A Si atom (bonded to 4 C at 1.84 to 1.92 Å; bonded to the added C; 3.2 Å into the 4H-SiC from the interface at the Si face (0001) of 4H-SiC) at interstitial C (charge +1; spin moment 1 μB; 4.3 Å into the 4H-SiC from the interface at the Si face (0001) of 4H-SiC) in a stack of SiO₂ on 4H-SiC(0001) and (000-1) was studied in r2SCAN ΔSCF on HSE06 geometries (remark: atoms' shifts narrowly missed their lab check; one small model of the interface; the mean of any spin-split line; the frozen core made Si's shifts 12% too large in test molecules), where its core-level Si 2p binding-energy shift (relative to the mean line inside the 4H-SiC without the defect) equals 0.92 eV.